Formula  Space group  System  Theory  Result
ordered Ge0.75Si0.25  P-6m2, no. 187  +3% uniaxial strain along [0001]  DFT-LDA  lowest optical phonon frequency at Γ (imaginary shown as negative) 53.26 1/cm
wurtzite cadmium selenide  -  -  PBE+D3  lowest optical phonon frequency at Γ (imaginary shown as negative) 27.41 1/cm
γ-CuTi-type TiAg  -  -  r2SCAN meta-GGA  lowest optical phonon frequency at Γ (imaginary shown as negative) 92.40 1/cm
tetragonal CuZr2  -  -  r2SCAN meta-GGA  lowest optical phonon frequency at Γ (imaginary shown as negative) 127.7 1/cm
LaZn2  P6/mmm  +1.5% shear strain between [1-100] and [0001]  PET-OMat-S (machine-learned potential)  lowest optical phonon frequency at Γ (imaginary shown as negative) 108.5 1/cm
Sr2HfPbO6  P4/mmm, no. 123  -  MACE-MPA-0 (machine-learned potential)  lowest optical phonon frequency at Γ (imaginary shown as negative) -88.11 1/cm
TiSiC2  Cm  -  SevenNet-0 (machine-learned potential)  lowest optical phonon frequency at Γ (imaginary shown as negative) 112.8 1/cm
Sc3Ga2AlN6  Cm, no. 8  +1.6% biaxial strain in the (100) plane, other dimensions held  DFT (PBE)  lowest optical phonon frequency at Γ (imaginary shown as negative) 111.1 1/cm; average electronic part of the relative permittivity 6.428; directionally averaged long-wavelength refractive index 2.535